HSE06 at r2SCAN's lattice predicts that Ca on Al's site next to interstitial H in wurtzite AlN (P63mc) (charge 0, Cs symmetry) has a bond length H-N (at the defect) of 1.021 Å and a distance H···N (to the nearest acceptor that the defect's H faces) of 2.111 Å.